| compound | case | method | remark | ΔH(298 K) relative to separated reactants [kJ mol⁻¹] |
|---|---|---|---|---|
| an intermediate of the gas-phase ligand exchange TiI4 + Al(CH3)2Cl → TiClI3 + Al(CH3)2I | singlet, with both the old and the new bonds | PBE0-D3(BJ)//ωB97X-D3(BJ) | not checked against measurements | -49.1 |